Computed values

1. Li2NbVSe4 [P-6m2]: PBEsol+SOC hole mass (harmonic mean over directions) 0.974 m_e